r2SCAN run on RbK3(O2)3 (R-3c) finished: nearest neighbours (O–O) = 1.38 Å, nearest neighbours (K–O) = 2.60 Å, nearest neighbours (Rb–O) = 2.88 Å
r2SCAN run on Ca2RhPt3As4 (P-4m2, no. 115) finished: nearest neighbours (Pt–As) = 2.43 Å, nearest neighbours (Rh–As) = 2.53 Å, nearest neighbours (Ca–As) = 3.30 Å
r2SCAN+U run on K3PuCl6 (R-3, no. 148) finished: nearest neighbours (Pu–Cl) = 2.73 Å, nearest neighbours (K–Cl) = 3.11 Å
r2SCAN run on LaIr2Zn4 (P42/mnm) finished: nearest neighbours (Ir–Zn) = 2.57 Å, nearest neighbours (La–Ir) = 3.06 Å
r2SCAN run on ScNi4Al (F-43m) finished: nearest neighbours (Ni–Ni) = 2.35 Å, nearest neighbours (Ni–Al) = 2.78 Å, nearest neighbours (Sc–Ni) = 2.78 Å
r2SCAN run on TaRh2Zn (I4/mmm, no. 139) finished: nearest neighbours (Rh–Zn) = 2.67 Å, nearest neighbours (Ta–Rh) = 2.67 Å
r2SCAN run on Sr2RhIr3Si4 (P-4m2) finished: nearest neighbours (Ir–Si) = 2.43 Å, nearest neighbours (Rh–Si) = 2.43 Å, nearest neighbours (Sr–Ir) = 3.21 Å
r2SCAN run on W4MoCr (P4/mmm, no. 123) finished: nearest neighbours (W–Cr) = 2.66 Å, nearest neighbours (W–Mo) = 2.72 Å
r2SCAN+rVV10 run on CdOsBr6 (C2/m, no. 12) finished: nearest neighbours (Os–Br) = 2.44 Å, nearest neighbours (Cd–Br) = 2.69 Å
r2SCAN run on SrMgPdSn2 (I-4m2) finished: nearest neighbours (Mg–Sn) = 2.78 Å, nearest neighbours (Pd–Sn) = 2.78 Å, nearest neighbours (Sr–Sn) = 3.52 Å
r2SCAN run on Y3Ni3Ir (Cmcm, no. 63) finished: nearest neighbours (Ni–Ni) = 2.40 Å, nearest neighbours (Ni–Ir) = 2.48 Å, nearest neighbours (Y–Ni) = 2.79 Å
r2SCAN run on CaY3Pd12 (P4/mmm, no. 123) finished: nearest neighbours (Y–Pd) = 2.87 Å, nearest neighbours (Pd–Pd) = 2.89 Å, nearest neighbours (Ca–Pd) = 2.90 Å